Computed values

[r2SCAN+rVV10] HfPbSe4Tl2 (space group No. 15): magnetic moment per atom = 0.00 μ_B/atom
[r2SCAN] Bi2O6PbTe (space group No. 36) (remark: without LO-TO splitting): highest phonon wavenumber at q = 0 (without LO–TO splitting) = 700 cm⁻¹
[PBEsol] CaLi2S4Sn (space group No. 121): magnetic moment per atom = 0.00 μ_B/atom
[r2SCAN+rVV10] BaGeH (space group No. 63): magnetic moment per atom = 0.00 μ_B/atom
[r2SCAN+rVV10] F4Li2Sn (space group No. 12): mean atomic volume = 12.2 Å³ per atom
[r2SCAN+U] O6PVZn2 (space group No. 146) (remark: the magnetic order is undecided): magnetic moment per atom = 0.20 μ_B/atom
[r2SCAN+rVV10] rubidium hexachloroplumbate (space group No. 225): formation energy per atom = -1.63 eV atom⁻¹ [measured: formation enthalpy = -1293 kJ/mol (single crystal, 298 K)]
[PBE] MgMoPt (space group F-43m), wavelength: 633, thickness: 10: lowest plasma energy Ep over electric-field directions = 3.49 eV, spectral reflectance at 633 nm = 70 %, plasmonic FOM (−Re ε/Im ε) at 633 nm = 0.53, L* value = 87, a* = -4, CIELAB yellow-blue coordinate b* = 18
[PBEsol, from the optical spectrum] CaYPtZn (space group F-43m), wavelength: 633, thickness: 10: intraband plasma frequency = 5.56 eV
[r2SCAN+D4] SbSiTe3 (space group No. 148): magnetic moment per atom = 0.00 μ_B/atom
[r2SCAN+rVV10] PbTh (space group No. 141): density ρ = 12.06 g/cm³, formation energy ΔEcp relative to the most competing phases = 130 meV per atom, E_coh per atom = 5.09 eV atom⁻¹, DOS at EF = 0.85 per eV per atom [measured: density = 12.51 g/cm³ (tetragonal, related to α-ThSi2, X-ray density, X-ray powder diffraction)]
[r2SCAN+rVV10] Ge3Pb2Y3 (space group No. 63): net transport spin polarization along the majority-spin direction = 0.0 %, vF (rms) = 5.24 10⁵ m/s, minimum plasma frequency over all directions = 1.75 eV, ρλ figure of merit = 20.7 10⁻¹⁶ Ω m², resistivity–mean free path product along the most favorable axis = 11.7 10⁻¹⁶ Ω m², ρλ along the worst axis = 67.3 10⁻¹⁶ Ω m²